Computed values

a free-standing (010) film of 6 cation layers cut from monoclinic (P21/c) Hf0.5Zr0.5O2, Hf and Zr in alternate planes, with 1 × (O replaced by 2 F) on each face per 27 Å² cell; r2SCAN+rVV10 (remark: not checked against measurements); surface stress along the 5.11 Å cell edge (tensile positive) 0.55 N/m; surface stress perpendicular to the 5.11 Å cell edge (tensile positive) 1.74 N/m; magnitude of the surface shear stress along the 5.11 Å cell edge 1.59 N/m